formula	space group	system	method	remark	result
Ge3Sc10Te3	P-62m, #189	-	DFT-r2SCAN	-	average DOS within approximately ±0.4 eV of the Fermi level 0.748 states/eV per atom
(001)-oriented F6Li2Sn surface	P42/mnm, #136	9.2 Å thick film	DFT-r2SCAN	-	surface energy σ 0.3 J/m²
Nb2SbTi	P42/mmc, #131	neutral niobium vacancy (V(Nb)), 32-site supercell, all Δμ = 0 relative to the elemental phases	PET-OMat-S (machine-learned potential)	-	formation enthalpy 1.7 eV
(110)-oriented MoNbV2 surface	P4/mmm, #123	8.7 Å thick film	PET-OMAD-S (machine-learned potential)	-	surface energy σ 2.5 J/m²
CoGaMnRh	F-43m, #216	-	DFT-PBEsol	-	average DOS within approximately ±0.2 eV of the Fermi level 0.503 states/eV per atom; average Fermi velocity 2.097 10⁵ m/s; near-EF spin polarization 79.19 %; modulus of rigidity (Hill average) 92.61 GPa; polycrystalline Young's modulus (Hill) 242.9 GPa; elastic stiffness coefficient c11 287.9 GPa
(010)-oriented Ge6Se5Te surface	Cm, #8	11.9 Å thick film	DFT-PBEsol	-	surface energy σ 0.3 J/m²
Ni2Ta3	I4/mmm, #139	-	DFT-HSE06	doubtful: it includes the strain energy of another functional's geometry	formation energy per atom -0.2 eV per atom
(11-20)-oriented F6KPt surface	R-3, #148	3.7 Å thick film	N12	-	workfunction 8.4 eV
CoFeSb2Ti2	I-42d, #122	neutral iron vacancy (V(Fe)), 24-site supercell, all Δμ = 0 relative to the elemental phases	PET-OMat-S (machine-learned potential)	-	formation enthalpy 0.7 eV
post-perovskite GeMgO3	-	cobalt replacing magnesium (Co(Mg)), on 1 of 6 sublattice sites	DFT (LDA)	-	total spin magnetic moment of the cell 3 μ_B; maximum local spin moment 2.597 μ_B
Ag7Al	P-1	neutral Ag interstitial, 24-atom cell	DFT-PBEsol	-	average DOS within approximately ±0.4 eV of the Fermi level 0.259 states/eV per atom
FeAsO4	P-1	neutral O vacancy (site 2 of 4), 36-atom cell	DFT-r2SCAN	-	calculated maximum gap around the Fermi energy 1.436 eV; calculated HOMO-LUMO gap 1.436 eV
MgZn2-type KAg2	-	Rb at the K position, 1 in 12	HSE12	-	average DOS within approximately ±0.4 eV of the Fermi level 0.263 states/eV per atom
I6In2Zr	R-3, #148	nanosheet, 2-layer-thick film	rVV10	-	ionization potential 5.7 eV
Ca2Pt3Si4Ti	C222, #21	cobalt replacing platinum (Co(Pt)) (4-fold site), on 1 of 9 sublattice sites	DFT-HSE06	-	average DOS within approximately ±0.4 eV of the Fermi level 0.406 states/eV per atom
CaCu2Al	R3m	(11-20) surface, 6.3 Å film	rev-vdW-DF2	doubtful: it includes the strain energy of another functional's geometry	surface energy σ 1.1 J/m²
Co4InPb3Sn4	Amm2, #38	-	DFT-r2SCAN	-	average volume per atom 19 Å³ per atom
InN3O6Tl2	C2, #5	-	DFT-HSE06	-	effective mass of electrons 1.06 mₑ
F3Lu	Pm-3m, #221	neutral lutetium vacancy (V(Lu)), 32-atom supercell, Lu-rich conditions	r2SCAN+D3(BJ)	doubtful: it includes the strain energy of another functional's geometry	formation enthalpy 20.8 eV
As2HfNi7	I4/mmm, #139	neutral arsenic vacancy (V(As)), 50-site supercell, all Δμ = 0 relative to the elemental phases	DFT-PBEsol	-	formation enthalpy 2.5 eV
Al2FeMn2Ti2V	P-4m2, #115	-	DFT-r2SCAN	doubtful	average DOS within approximately ±0.4 eV of the Fermi level 0.838 states/eV per atom; near-EF spin polarization -27.81 %; maximum local spin moment 3.170 μ_B
AsBa2HgP	Cmc21, #36	-	WC	doubtful: it includes the strain energy of another functional's geometry	E_mix (ref. Ba2HgAs2 and Ba2HgP2, both Cmc21) -6.636 meV atom⁻¹
CFe3Mg	Pm-3m, #221	-	DFT-r2SCAN	doubtful	longitudinal wave velocity of the polycrystalline aggregate 5.819 km/s; transverse wave speed cT in a polycrystalline solid 2.589 km/s; θD^el 382.0 K
In4AlN2As3	R3m	-	DFT-HSE06	-	average DOS within approximately ±0.2 eV of the Fermi level 0.094 states/eV per atom